Simulation summary

vdW-DF2 run on Ba₂SbTe₅ (I4mm), point defect As_Sb, sublattice concentration 1/4 (remark: doubtful) finished: substitution energy = 0.27 eV
DFT (r2SCAN) run on Ti₃VC₃N (R3m) finished: density of states within about 0.4 eV of the Fermi level = 0.324 states/eV per atom
HSE12 run on Ag2Cu3Al (P2/m) finished: density of states within about 0.2 eV of the Fermi level = 0.194 states/eV per atom
r²SCAN0+SOC run on GaInAsSb (Pmn2₁), point defect Sb_As×, 32-atom supercell finished: calculated widest gap near the Fermi level = 0.775 eV, calculated gap between filled and empty levels = 0.775 eV
r²SCAN+SOC run on Ti₂Zr₃Hf₃N₈ (Cm), point defect V_N× (next to 2 Hf, 2 Ti and 2 Zr), 48-atom supercell finished: density of states within about 0.4 eV of the Fermi level = 0.365 states/eV per atom
SevenNet-0 (machine-learned potential) run on ordered GaAs₀.₅Sb₀.₅ (P2₁) finished: volume = 22.1 Å³/atom
PET-MAD-S 1.6 (machine-learned potential) run on Ga₂HgPo₄ (I4̄2m), (101)-oriented surface, film 11.0 angstroms in thickness finished: surface energy = 0.36 J/m2
SCAN+rVV10 run on Au2CuSn3 (P312), neutral Sn interstitial, 36-atom cell finished: density of states within about 0.4 eV of the Fermi level = 0.336 states/eV per atom
EAM (force field) run on MoTa₆ (I4/mmm), (101)-oriented surface, film 9.6 angstroms in thickness finished: surface energy = 2.47 J/m2
SevenNet-0 (machine-learned potential) run on MgCaBa (C2/m), point defect Na_Ca, sublattice concentration 1/12 finished: substitution energy = 0.10 eV
DFT (r2SCAN) run on HfTiCN (Pmm2), point defect Sn_Ti (next to 2 C and 4 N), sublattice concentration 1/8 finished: substitution energy = 5.90 eV
DFT (PBEsol) run on Sn₃TiS₄Te₄ (Cm), point defect Cl_Te (site 1 of 3), sublattice concentration 1/8 finished: substitution energy = -1.49 eV
DFT (PBEsol) run on Y8GaSe4S3 (R-3m) finished: elastic constant C33 = 128.8 GPa, elastic constant C44 = 72.25 GPa, Poisson's ratio (Hill average) = 0.256
DFT (PBEsol) run on RhCu5 (Cmmm), (100) surface, 5.5 Å film finished: density of states within about 0.2 eV of the Fermi level = 0.815 states/eV per atom
r²SCAN+D3(BJ) run on PdIrHfSc (F4̄3m), point defect Hf_Ir×, 32-atom supercell, referenced to the pure elements finished: formation energy = 3.78 eV
optB88-vdW run on Sc₃Sb₂Te, (010) slab, roughly 12 Å in thickness, a {110} face of the cubic parent, outermost antimony substituted with arsenic finished: work function = 4.03 eV
hybrid DFT (HSE06) run on Zn₂HgSeTe₂ (P3m1) finished: calculated widest gap near the Fermi level = 0.466 eV, calculated gap between filled and empty levels = 0.466 eV
PBEsol+DMFT run on Ga₃MnLa₃Ge₂ (P6̄2m), (101̄0)-oriented surface, film 6.2 angstroms in thickness (remark: not the ground state) finished: largest lasting moment of a d shell in the paramagnet = 3.021 μB, largest instantaneous moment of a d shell = 3.280 μB
DFT (r2SCAN) run on ordered W₀.₅Mo₂.₅Al (P4̄m2), point defect Ti_W, sublattice concentration 1/4 finished: density of states within about 0.4 eV of the Fermi level = 0.404 states/eV per atom
DFT (PBEsol) run on Rh₃Ti (P6₃/mmc), (101̄1)-oriented surface, film 9.5 angstroms in thickness finished: work function = 4.56 eV
DFT (r2SCAN) run on FeV₄Ge₃ (C2/c), point defect Co_Fe, sublattice concentration 1/4 (remark: doubtful: the cells may be in different spin or electronic states, so their differences needn't come from the stated change) finished: mean distance from the doped site to its 6 nearest neighbours = 2.428 Å, change in volume per atom = -0.070 %
DFT (r2SCAN) run on CoBaF₆ (R3̄m), (112̄0)-oriented surface, film 10.9 angstroms in thickness finished: electron affinity = 8.09 eV
BLYP run on CrZr₂HfN₄ (I4̄m2), point defect V_Hf×, 32-atom supercell finished: density of states within about 0.4 eV of the Fermi level = 0.362 states/eV per atom, spin polarisation near the Fermi level = 17.11 %, largest spin moment on one atom = 2.680 μB
BEEF-vdW run on ordered HfSe₁.₂Te₀.₈, point defect Sb_Te (site 3 of 4) in a sheet, sublattice concentration 1/8 finished: calculated gap between filled and empty levels = 0.000 eV
hybrid DFT (HSE06) run on Sn₃Al₂Zn₃N₈ (Pm), point defect Znᵢ×, 32-atom supercell, referenced to the pure elements (remark: doubtful: it includes the strain energy of another functional's geometry) finished: formation energy = 0.77 eV
DFT (PBEsol) run on β-molybdenum disilicide (P6₂22) finished: median energy of the optical transitions = 3.014 eV
DFT (r2SCAN) run on Al₃Rh (P6₃/mmc), (0001)-oriented surface, film 11.6 angstroms in thickness finished: surface energy = 1.52 J/m2
OFR2 run on PdPtTi (Pnma) finished: density of states within about 0.4 eV of the Fermi level = 0.610 states/eV per atom
hybrid DFT (HSE06) run on Ag₆Sr₂Ba (P6/mmm), (101̄0)-oriented surface, film 7.1 angstroms in thickness finished: calculated band gap = 0.00 eV
optB88-vdW run on Bi3Se4 (R-3m) finished: density of states within about 0.4 eV of the Fermi level = 0.368 states/eV per atom
PBEsol+SOC run on AlNdSiGe (P3m1) finished: density of states within about 0.4 eV of the Fermi level = 1.608 states/eV per atom, largest spin moment on one atom = 3.062 μB, largest orbital moment on one atom, in size = 2.231 μB
DFT (r2SCAN) run on TlSe-type InKS₂ (I4/mcm), (100)-oriented surface, film 15.4 angstroms in thickness finished: calculated band gap = 2.84 eV